First-principles data

second transition state for Ga–N bond cleavage by aqueous F⁻ in the GaN cluster model Ga(OH)2(H2O)-NHGa(OH)2(H2O), 3 further explicit waters, etchant at 1 mol/L, a path on which the metal first binds the new group; at this point: Ga-N breaks by ωB97M-V/SMD//B3LYP-D4 → Wiberg bond index (WBI) for the Ga-N bond to the departing group 0.10, q_IAO(central Ga) 1.36 e, q_IAO(leaving N) -0.99 e
2nd TS of Ga-N scission in GaN wet etching (etchant HBr, water solvent, cluster model GaCl2(H2O)-NH2), 3 further explicit waters, etchant at 1 mol/L, its parts already together, a path on which the metal first binds the new group; at this point: Ga-N breaks and H transfer by ωB97M-V/SMD//B3LYP-D4 → Wiberg bond index (WBI) for the Ga-N bond to the departing group 0.14, q_IAO(central Ga) 0.83 e, q_IAO(leaving N) -0.83 e
first activated complex formed as H2SO4 splits the gallium–nitrogen bond of Ga(OH)2(H2O)-NHGa(OH)2(H2O) (a cluster mimicking GaN) in aqueous solution, 3 further explicit waters, etchant at 1 mol/L, its parts already together, a path on which the metal first binds the new group; at this point: Ga-O forms and H transfer by ωB97M-V/SMD//B3LYP-D4 (remark: the vibrations don't confirm a saddle) → Wiberg bond index (WBI) for the Ga-N bond to the departing group 0.52, q_IAO(central Ga) 1.36 e, q_IAO(leaving N) -0.95 e, Wiberg bond order of the Ga–O bond being formed 0.08
the intermediate in the aqueous cleavage of the Ga-N bond of GaCl2(H2O)-NH2 (a cluster model of GaN) by HF, 3 further explicit waters, etchant at 1 mol/L, a path on which the metal first binds the new group; at this point: with the bond whole and a new group other than water on the metal by ωB97M-V/SMD//B3LYP-D4 → Wiberg bond index (WBI) for the Ga-N bond to the departing group 0.53, q_IAO(central Ga) 1.10 e, q_IAO(leaving N) -0.80 e, Wiberg bond index of the newly formed Ga–F bond 0.53
intermediate in the aqueous cleavage of the Ga-N bond of Ga(OH)2(H2O)-NHGa(OH)2(H2O) (a cluster model of GaN) by HO2⁻ (keeping its O-O bond), 3 further explicit waters, etchant at 1 mol/L, a path on which the metal first binds the new group; at this point: with the bond whole and a new group other than water on the metal by ωB97M-V/SMD//B3LYP-D4 → Wiberg bond index (WBI) for the Ga-N bond to the departing group 0.55, q_IAO(central Ga) 1.34 e, q_IAO(leaving N) -0.95 e
Ga-N scission intermediate (GaN model cluster: Ga(OH)2(H2O)-NH2, etchant: HF, solvent: water), 3 further explicit waters, etchant at 1 mol/L, a path on which the metal first binds the new group; at this point: with the bond whole and a new group other than water on the metal by ωB97M-V/SMD//B3LYP-D4 → Wiberg bond index (WBI) for the Ga-N bond to the departing group 0.49, q_IAO(central Ga) 1.43 e, q_IAO(leaving N) -0.80 e, Wiberg bond index of the newly formed Ga–F bond 0.57
first transition state in the aqueous cleavage of the Ga-N bond of Ga(OH)2(H2O)-NHGa(OH)2(H2O) (a cluster model of GaN) by NH2OH (by its O), 3 further explicit waters, etchant at 1 mol/L, a path on which the metal first binds the new group; at this point: Ga-O forms by ωB97M-V/SMD//B3LYP-D4 → Wiberg bond index (WBI) for the Ga-N bond to the departing group 0.51, q_IAO(central Ga) 1.31 e, q_IAO(leaving N) -0.95 e, Wiberg bond order of the Ga–O bond being formed 0.13
transition state in the aqueous cleavage of the Ga-N bond of [Ga(OH)3-NH2]⁻ (a cluster model of GaN in an alkali) by OH⁻, 3 further explicit waters, etchant at 1 mol/L, hydrolysis; at this point: Ga-N breaks by ωB97M-V/SMD//B3LYP-D4 (remark: continuum solvation is poor at so high a charge) → Wiberg bond index (WBI) for the Ga-N bond to the departing group 0.19, q_IAO(central Ga) 1.26 e, q_IAO(leaving N) -0.81 e